KNaTeCl6 (space group P312) by r2SCAN+rVV10 -> ΔHf -1.4 eV atom⁻¹
TbCo9Si4 (space group I4/mcm) by r2SCAN meta-GGA -> Re(ε) at 633 nm -3.6, imaginary part of the dielectric constant at a wavelength of 633 nm 19